DFT results

Q: What does r2SCAN (VASP, hop ceiling: 10) give for O/Rh(1 ML)/Ir(111) (1000 L O₂ dosed at 280 K)?
A: The differential adsorption energy of atomic oxygen at the coverage reached is -1.69 eV and the average O adsorption energy is -1.90 eV.